1. cubic ordered Ba0.5Sr0.5Al2 (F-43m, #216), K dopant on a Sr site (K_Sr), 1 in 4: PET-OMAD-S (machine-learned potential) energy of substitution 1.24 eV
2. tetragonal Ce5Si3 (I4/mcm, #140), Ga dopant on a Si site (Ga_Si) (10-fold site), 1 in 12: SevenNet-l3i5 (machine-learned potential) energy of substitution 0.48 eV
3. YSc4In3N8 (Pm), P substituting for N (site 5 of 8), 1 in 16: optB88-vdW (remark: doubtful: it includes the strain energy of another functional's geometry) energy of substitution 2.80 eV
4. triclinic GaAl2PSb2 (P1, #1), Ge dopant on a Sb site (Ge_Sb) (site 2 of 4), 1 in 8: GGA-PBEsol energy of substitution 0.53 eV
5. hP12-WB2 (P63/mmc), Ga substituting for W, 1 in 16: r2SCAN+rVV10 energy of substitution 3.11 eV
6. L1₂-ordered Pt3Ag, Sn dopant on an Ag site (Sn_Ag), 1 in 8: HSE06 hybrid DFT energy of substitution -1.89 eV
7. hexagonal CaP (P-62m, #189), Te dopant on a P site (Te_P) (site 1 of 2), 1 in 18: optB86b-vdW (remark: doubtful: it includes the strain energy of another functional's geometry) energy of substitution 0.56 eV
8. Hg4ZnSeTe4 (I-4), Ga substituting for Hg, 1 in 12: r2SCAN meta-GGA energy of substitution 0.12 eV